Calculated properties

Formula & Case & Theory & Remark & Electron energy at the peak of the ionisation cross section [eV] \\
\hline
gaseous InCl(NMe3) & name: chloro(trimethylamine)indium & binary-encounter-Bethe (BEB) theory on G0W0 levels//ωB97X-D3(BJ) & not checked against measurements & 71 \\
gaseous Ge(OEt)4 & name: tetraethoxygermane & binary-encounter-Bethe (BEB) theory on G0W0 levels//ωB97X-D3(BJ) & not checked against measurements & 79 \\
gaseous AlHI & name: hydridoiodoaluminium & binary-encounter-Bethe (BEB) theory on G0W0 levels//ωB97X-D3(BJ) & not checked against measurements & 50 \\
gaseous BMe3(PMe3) & name: trimethyl(trimethylphosphine)boron & binary-encounter-Bethe (BEB) theory on Hartree-Fock orbitals with an ωB97M-V threshold & not checked against measurements & 72 \\
gaseous As(NH2)(NHtBu)2 & name: aminobis(tert-butylamino)arsine & binary-encounter-Bethe (BEB) theory on Hartree-Fock orbitals with an ωB97M-V threshold & not checked against measurements & 76 \\
gaseous GeMeEt & name: ethyl(methyl)germanium & binary-encounter-Bethe (BEB) theory on G0W0 levels//ωB97X-D3(BJ) & not checked against measurements & 64 \\
gaseous Se(OMe) & name: methoxoselenium & binary-encounter-Bethe (BEB) theory on G0W0 levels//ωB97X-D3(BJ) & not checked against measurements & 70 \\
gaseous AlFCl2 & name: dichlorofluoroaluminium & binary-encounter-Bethe (BEB) theory on G0W0 levels//ωB97X-D3(BJ) & not checked against measurements & 76 \\